Calculated properties

compound & symmetry & case & functional & remark & result \\
\hline
TaP & I41md & -0.8% uniaxial strain along [110] & SG4 & - & volume 15.4 Å³/atom \\
Ti5Au & Cmmm & - & HSE06 & - & volume 16.9 Å³/atom \\
strontium cadmium selenide (Sr$_2$CdSe$_3$) & Immm, No. 71 & - & HSE06 & - & energy of formation -1.66 eV/atom \\
HfTi$_3$CN$_3$ & Pm-3m, No. 221 & - & HSE06 & - & Poisson's ratio (Hill average) 0.225; longitudinal speed of sound in a polycrystal 8.505 km/s; transverse speed of sound in a polycrystal 5.068 km/s; elastic Debye temperature 772.4 K \\
tantalum iridium silicide (TaIrSi) & F-43m, No. 216 & - & PET-MAD-S 1.6 (machine-learned potential) & without LO-TO splitting & top optical phonon 303 cm-1 \\
W$_2$CoRh intermetallic & Pmm2, No. 25 & - & PET-OMat-S (machine-learned potential) & without LO-TO splitting & top optical phonon 222 cm-1 \\
antiperovskite Ca$_3$SnO & Pm-3m, No. 221 & +1.5% biaxial strain in the (111) plane & r2SCAN & - & energy relative to the unstrained cell 4.573 meV/atom; mean in-plane stress, positive in tension 2.122 GPa \\
Nb2RhSi2 & P4/mbm & - & HSE06 & doubtful: it includes the strain energy of another functional's geometry & energy of formation -0.83 eV/atom \\